Calculated properties

non-crystalline SiO₂ with 4.1 surface OH groups per square nanometer, reaction O-H* + HfCl4 → O-HfCl3* + HCl at a full inhibitor layer of acetic acid (bound by AcOH + OH* → C2H3O2* + H2O; 3.4 per nm²), supercell area 1.45 nm², p_gas = 10 Pa; transition-state theory on rev-vdW-DF2//r²SCAN+rVV10 (remark: not checked against measurements; one patch of a glass that a learned potential made; the slab has a lower form; with estimated vibrations); Arrhenius activation energy for reaction from the adsorbed state (250 °C): 1.17 eV; log10(k/s⁻¹) from the adsorbed state at 250 °C: 1.8; log10 of the reactive sticking coefficient at 250 °C: -5.3
a-Si₃N₄ with an areal density of 4.3 per nm² for NH₂ and 4.3 per nm² for NH, reaction NH2* + Si(OH)(OtBu)3 → C12H27O4Si* + NH3 (Si(OH)(OtBu)3 = tris(tert-butoxy)(hydroxy)silane), supercell area 1.16 nm², p_gas = 10 Pa; transition-state theory on rev-vdW-DF2//r²SCAN+rVV10 (remark: this method missed its lab check on sticking probabilities; a lower path may exist; crowded by its periodic images; its edge-sharing tetrahedra may be unusually reactive; one patch of a glass that a learned potential made; the slab has a lower form; with estimated vibrations); Arrhenius activation energy for reaction from the adsorbed state (250 °C): 1.17 eV; log10(k/s⁻¹) from the adsorbed state at 250 °C: -0.1; log10 of the reverse rate constant in s⁻¹ at 250 °C: 1.9; log10 of the reactive sticking coefficient at 250 °C: -7.9